crystal & symmetry & case & functional & remark & result \\
\hline
single Cs atom on freestanding pristine monolayer 1T-ZrS$_2$ & - & - & rev-vdW-DF2 on r2SCAN+rVV10 geometries & the same calculation in r2SCAN+rVV10 missed its lab check & E$_b$ at the lowest-energy site, relative to the free atom (positive = bound) 3.02 eV \\
h-BN & - & Ar at an interstitial site, chemical potentials referenced to the elemental phases & hybrid DFT (HSE06) & a lower state may be missing; not checked against measurements & formation energy for E$_F$ in the middle of the band gap 4.51 eV; equilibrium charge state for a mid-gap Fermi level 0.00 e; E$_f$(q = 0, E$_F$ = E$_{VBM}$) 4.51 eV \\
a-SiO$_2$ (4.1 OH/nm²) & - & reaction EtOH → OEt* + H* (by O-H scission, opening one of the surface's Si-O bonds; EtOH = ethanol), in-plane cell area 1.45 nm², pressure of the gas 10 Pa & transition-state theory on optB88-vdW//r2SCAN+rVV10 & r2SCAN+rVV10 missed its lab check on sticking probabilities; a lower path may exist; one patch of a glass that a learned potential made; the product can fall back, so it assumes a further step that takes 1 s; the slab has a lower form; with estimated vibrations & log10 of net reaction events per site per second at 150 °C, disregarding competing reactions -3.9; log10 of net reaction events per site per second at 250 °C, disregarding competing reactions -4.7; log10 of net reaction events per site per second at 350 °C, disregarding competing reactions -6.0; log10 of net reaction events per site per second at 450 °C, disregarding competing reactions -7.0 \\
an isolated pair of neutral P atoms & - & lowest electronic state found, relative to the separate atoms & scalar-relativistic Hartree-Fock & not checked against measurements & interaction energy ΔE$_{int}$ at 0.4 Å 1116.8 eV; interaction energy ΔE$_{int}$ at 0.45 Å 818.6 eV; interaction energy ΔE$_{int}$ at 0.5 Å 603.7 eV; interaction energy ΔE$_{int}$ at 0.6 Å 347.3 eV; interaction energy ΔE$_{int}$ at 0.7 Å 214.6 eV; interaction energy ΔE$_{int}$ at 0.8 Å 140.2 eV \\
amorphous Ga-Zn oxide (Ga:Zn = 1:1) & - & Ga atom (neighbours O at 1.83, 1.84, 1.87 and 1.93 Å; nearest metal Zn at 3.07 Å; 4.59 Å from the defect) at an O vacancy (charge +1; the missing O was bonded to 2 Ga and 1 Zn; nearest metals Ga at 1.7 Å, Ga at 2.9 Å, Zn at 3.0 Å, Ga at 3.0 Å and Ga at 3.7 Å) & DFT (r2SCAN) & a learned potential made the glass; this form is never the stable one in HSE06 & s-projected atomic spin population (PAW sphere) 0.005 electrons; p component of the local spin magnetization in the PAW sphere 0.002 electrons; d-orbital spin population in the atom's PAW sphere 0.001 electrons \\
WC & P-6m2 & Ni at the C position & PBEsol on r2SCAN geometries & not checked against measurements & defect formation energy of dissolved Ni, carbon chemical potential from diamond, Ni from its bulk 5.50 eV \\
FeSi-type RuSi & P2$_1$3 & O at an interstitial site & hybrid DFT (HSE06) & a further charge may be stable; a lower state may be missing; this method missed its lab check & stable dopant charge state q (the only one) 0.00 e \\
the gas-phase ion-pair formation e⁻ + RuEt(CO) → Ru(CO)⁻ + C2H5⁺ + e⁻ & - & - & r2SCAN-D4//ωB97X-D3(BJ) & not checked against measurements & thermochemical threshold E$_{th}$(0 K) 9.46 eV \\
amorphous In-Ga-Zn oxide (In:Ga:Zn = 1:1:2) & - & O atom (bonded to 2 Ga and 2 Zn; 3.09 Å from the defect) at an O vacancy holding one H (charge -1; as H on metal; the missing O was bonded to 1 In and 2 Zn; nearest metals Zn at 1.6 Å, Zn at 1.9 Å, In at 2.0 Å, Zn at 3.0 Å and Zn at 3.1 Å) & DFT (r2SCAN) & such values missed their lab check; a learned potential made the glass; it may ionize in a larger cell; metals trap two of the electrons, and in HSE06 such forms are almost never as stable as charge +1 & ¹⁷O QCC (C_Q) 2.80 MHz; asymmetry parameter η of the electric field gradient tensor 0.08 \\
amorphous In-Zn mixed oxide with a molar In-to-Zn ratio of 2:1 & - & O atom (of a hydroxyl; neighbours In at 2.16 Å (which has 6 O), In at 2.30 Å (6 O); H at 0.984 Å; 0.98 Å from the defect) at interstitial H (charge -1; as a hydroxyl; nearest metals Zn at 2.2 Å, In at 2.6 Å, Zn at 2.9 Å, In at 3.1 Å and In at 3.1 Å) & HSE06 ΔSCF on r2SCAN geometries & a learned potential made the glass; the structure isn't a minimum in HSE06; it may ionize in a larger cell; metals trap two of the electrons, and in HSE06 such forms are almost never as stable as charge +1; includes a lasting rearrangement of the glass; without the cell's charged background, about 0.2 eV higher per unit of positive charge & XPS chemical shift ΔE$_b$ of the O 1s level relative to its mean in the defect-free film 1.17 eV \\
ScSi & Cmcm & (0 0 1) slab, axes: 4.0 × 9.9 × 3.7 Å & RPBE//rev-vdW-DF2 & not checked against measurements & γ$_{surf}$ 1.22 J/m^2 \\
the gas-phase reaction GaCl2(NEtMe) → GaCl2 + NEtMe & - & - & a collision-limit estimate on CCSD(T)//PBE0-D3(BJ) & not checked against measurements & log10 of the upper limit to the high-pressure-limit rate constant (s⁻¹) at 200 °C -16.1; log10 of the upper limit to the high-pressure-limit rate constant (s⁻¹) at 300 °C -9.8; log10 of the upper limit to the high-pressure-limit rate constant (s⁻¹) at 400 °C -5.5 \\